formula; space group; functional; result
brannerite-type Ti₂PuO₆; -; r²SCAN; "first-neighbor distance r(Ti–O) 1.85 angstrom; first-neighbor distance r(Pu–O) 2.25 angstrom"
ZrTa₂Nb₃ intermetallic; P4/mmm; r²SCAN; "first-neighbor distance r(Ta–Nb) 2.82 angstrom; first-neighbor distance r(Zr–Nb) 3.01 angstrom"